First-principles data

With LDA, we obtain for orthorhombic As2 Co1 Mn1 (space group #31) a density of states within about 0.2 eV of the Fermi level of 0.890 states/eV per atom, a spin polarisation near the Fermi level of -62.35 % and a largest spin moment on one atom of 1.370 μB.

Calculations on tetragonal O8 Si2 Sn1 Ti1 (space group #119) with PBEsol yield a static dielectric constant of 16.4.

Calculations on monoclinic Cd1 Se2 Sn2 Te1 (space group #15) (C2 configuration, 56% heteroatomic pairs) with rev-vdW-DF2 yield a volume of 28.8 Å³/atom.

Calculations on rhombohedral ordered ScGa0.5Al0.5O3 (space group #146) (+3% (0001) biaxial strain) with MACE-MPA-0 (machine-learned potential) yield an energy relative to the unstrained cell of 22.14 meV/atom and a mean in-plane stress, positive in tension of 10.84 GPa.

With rev-vdW-DF2, we obtain for Mo3ReS8 (space group Pmm2) (-3% biaxial strain in the (010) plane) a density of states within about 0.4 eV of the Fermi level of 0.223 states/eV per atom, an energy relative to the unstrained cell of 24.56 meV/atom and a mean in-plane stress, positive in tension of -7.675 GPa.

Calculations on orthorhombic O4 Pb1 Ru1 (space group #65) (8 GPa) with PBE yield a volume of 12.3 Å³/atom.

With PBE, we obtain for cubic C1 Gd3 Sn1 (space group #221) a largest spin moment on one atom of 6.855 μB.

Calculations on orthorhombic Na5 Rb1 S6 (space group #38) (+3% equibiaxial strain in (010), other strain components zero) with HSE06 yield a calculated band gap of 1.98 eV.

Calculations on 2H-InCuO2 (3 GPa) with PBE+SOC yield an electron effective mass of 0.49 m_e.

Calculations on cubic ordered MgHf0.5Zr0.5O3 (space group #225) with PBE yield a calculated smallest direct gap of 0.819 eV.

With PBE+D3(BJ), we obtain for monoclinic ordered Sn0.5Si0.5O2 (space group #5) (-2.4% (010) biaxial strain) a mean in-plane stress, positive in tension of -1.227 GPa.

Calculations on monoclinic Mg1 O3 Ti1 (space group #12) with PBEsol (remark: doubtful) yield an electron effective mass of 1.57 m_e.

With MACE-MPA-0 (machine-learned potential), we obtain for tetragonal Cd1 S5 Sn4 (space group #139) (-0.75% (001) biaxial strain) a volume of 25.6 Å³/atom.

With PBE, we obtain for SrPdO2 (space group P4/mmm) (on the lattice of BaPdO2) an elastic constant C33 of 86.60 GPa, an elastic constant C44 of 17.10 GPa, a Poisson's ratio (Hill average) of 0.282, a longitudinal speed of sound in a polycrystal of 4.359 km/s, a transverse speed of sound in a polycrystal of 2.402 km/s and an elastic Debye temperature of 311.4 K.

With PBE, we obtain for Heusler MnNi2Sb (space group #225) a density of states within about 0.4 eV of the Fermi level of 0.543 states/eV per atom, a spin polarisation near the Fermi level of -9.89 % and a largest spin moment on one atom of 3.321 μB.

With PBEsol, we obtain for trigonal Al1 As3 Ga2 (space group #156) (+2.4% (0001) biaxial strain) (remark: doubtful) a longest distance from As to its first shell of neighbours of 2.495 Å.